[rev-vdW-DF2] MoOICl3 (space group P1) (remark: doubtful: the cell and its end members may not have kept one structure): enthalpy of mixing ΔH_mix from the I4 end members MoOCl4 and MoOI4 = 8.957 meV atom⁻¹
[revTPSS] MoOI2Cl2 (space group P1) (remark: doubtful: it includes the strain energy of another functional's geometry): enthalpy of mixing ΔH_mix from the I4 end members MoOCl4 and MoOI4 = -1.413 meV atom⁻¹